Task: estimate the HSE12s result for Pt₂TaMgSr (I4̄m2, no. 119).
Answer: volume per atom 21.5 Å^3/atom

Task: estimate the TPSS result for TaNb₅C₃N₃ (P3m1, no. 156).
Answer: volume per atom 10.9 Å^3/atom